Calculations on W substituting for Ni at the coincidence interface of NiAl(110) with O-terminated α-quartz SiO2(0001) (one solute atom per 1.74 nm², matched at 15:8 surface cells, rotated by 30°, SiO2 strained by 2.9% and 0.8%) with r2SCAN (remark: not checked against measurements; an idealized interface, with no sites tried inside the SiO2; the partner has distorted; the conductor would break within itself first; the fracture surfaces are metastable; the bare oxygen-rich face may have a lower form) yield a bulk-to-free-surface segregation energy of a substitutional solute, bulk NiAl to NiAl fracture surface (negative ⇒ segregation favoured) of -1.24 eV.